Simulation summary

| crystal | system | method | remark | result |
|---|---|---|---|---|
| low-density amorphous structure of InGaZnO4 at 5.53 grams per cubic centimetre | O atom (bonded to 1 In, 1 Ga and 1 Zn at 1.85 to 2.17 Å), defect-free, melt-quenched sample 1 | HSE06 on r2SCAN geometries | such values missed their lab check; a learned potential made the glass | ¹⁷O quadrupolar coupling constant C_Q 3.96 MHz |
| elementary step CH2CHCH2* + * → CH2CCH2* + H* on NiSi2(111) with Si termination | - | harmonic transition-state theory on RPBE//rev-vdW-DF2 | - | base-10 logarithm of the forward reaction rate constant in s⁻¹ at 200 °C 0.0; base-10 logarithm of the forward reaction rate constant in s⁻¹ at 300 °C 2.4; base-10 logarithm of the forward reaction rate constant in s⁻¹ at 400 °C 4.1; log10 of the reverse rate coefficient in s⁻¹ per surface site at 300 °C, for unit coverages of the reacting species 3.6 |
| amorphous Al2O3 with 7.2 OH/nm² | tetraisopropoxohafnium adsorbed, 2.22 nm² surface unit cell | transition-state theory on optB88-vdW//r2SCAN+rVV10 | not checked against measurements; includes a surface proton's move; one patch of a glass that a learned potential made; the slab has a lower form | Arrhenius E_des for intact molecular desorption at 250 °C 2.70 eV; log10 of the molecular desorption rate constant in s⁻¹ at 150 °C -9.4; log10 of the molecular desorption rate constant in s⁻¹ at 250 °C -3.2; log10 of the molecular desorption rate constant in s⁻¹ at 350 °C 0.9; log10 of the molecular desorption rate constant in s⁻¹ at 450 °C 3.9 |
| the reaction AlH(CH3)2Cl* + Ir(CO)3* → Al(CH3)2Cl* + IrH(CO)3* on Al/Ir-terminated IrAl(110) | - | RPBE//rev-vdW-DF2 | a bond is so stretched that an adsorbate may be little more than its pieces | ETS − EIS, with the reactants adsorbed separately as the initial state 1.15 eV |
| freestanding 2H-phase WSe2 monolayer with two neighboring Se vacancies in the same Se plane | - | dielectric-dependent range-separated hybrid r2SCAN | - | thermodynamically stable charge state with the Fermi level at mid-gap 0.00 e; highest thermodynamically stable charge state 0.00 e; lower end of the range of stable charges -1 e |
| gas-phase reaction Sn(nacnac)2 → Sn(nacnac) + nacnac | nacnac: N,N'-dimethyl-2,4-pentanediiminato | PBE0-D3(BJ) | - | min. d(Sn-N) to the dissociating ligand, reactant structure 2.198 angstrom; max. Sn-N bond length, leaving ligand in reactant 2.340 angstrom; cumulative Wiberg-Mayer bond order of the leaving ligand to the remaining fragment 0.97; q_Bader(LG), reactant (LG = leaving group) -0.63 e; electronic dissociation energy to unrelaxed fragments 357 kJ mol⁻¹ |
| surface reaction H2O_ads → OH_ads + H_ads on Rh(111) with 9.9 × 10¹⁴ cm⁻² of preadsorbed CO | 1.01 nm² surface supercell | RPBE//rev-vdW-DF2 | not checked against measurements | energy of reaction with all species adsorbed separately 0.83 eV |
| regular O atom near the interface of amorphous SiO2 on β-Ga2O3(-201) | 3.1 Å into the amorphous SiO2 from interface 2, total charge +1, reaction: O-H → H on another O, sought towards the channel's middle | r2SCAN + harmonic transition-state theory | one path at one site in one model; only H's modes are counted; no tunnelling; not checked against measurements | forward H/D kinetic isotope effect at 125 °C 2.7; forward H/D kinetic isotope effect at 400 °C 1.9; kinetic isotope effect on the reverse rate constant, kH/kD, at 125 °C 3.8; kinetic isotope effect on the reverse rate constant, kH/kD, at 400 °C 2.4 |